Calculated properties

LDA run on C4H10N2S4 (P2_1/c) finished: calculated minimum direct energy gap = 0.654 eV